We ran r²SCAN+D3(BJ) on C30H20 (space group P-1) (at 1 GPa) (remark: doubtful) and found that its electron effective mass is 2.81 m₀.
We ran DFT-HSE06 on zirconia (ZrO₂) (space group Pca2₁) ([010], [100] shear strain component = +1.5%) (remark: doubtful) and found that its electron effective mass is 1.87 m₀.
When K₂NaZrOF₅ (space group I4mm) is calculated with DFT-r2SCAN (remark: doubtful), the electron effective mass is 6.22 m₀.
We ran rSCAN on Al₂Si₂O₇ (space group Fd3̄m) and found that its electron effective mass is 0.39 m₀.
When C₂H₈MgN₂O₄Se₂ (space group P2₁/c) (under 8 GPa) is calculated with r²SCAN+rVV10, the electron effective mass is 1.09 m₀.
When mercuric oxide (HgO) (space group P3₂21) (+2% uniaxial deformation along [112̄0]) is calculated with TASK, the electron effective mass is 1.12 m₀.
When MgHgSn₂O₆ (space group R3) is calculated with DFT-HSE06, the electron effective mass is 0.25 m₀.
We ran r²SCAN+D3(BJ) on C₁₈H₁₆N₂O₄ (space group P1̄) ((100) biaxial strain, ε = -3%) (remark: doubtful) and found that its electron effective mass is 2.03 m₀.